Simulation summary

low-density non-crystalline InGaZnO4 (mass density 4.75 g/cm³), Zn atom (bonded to 3 O; 3.33 Å from the defect) at an O vacancy (charge 0; the missing O was bonded to 3 In; nearest metals In at 1.9 Å, In at 2.0 Å, In at 3.0 Å, Zn at 3.3 Å and In at 3.6 Å) | HSE06 on r2SCAN geometries (remark: such values missed their lab check; a learned potential made the glass) | electric quadrupole interaction constant C_Q(⁶⁷Zn) 54.9 MHz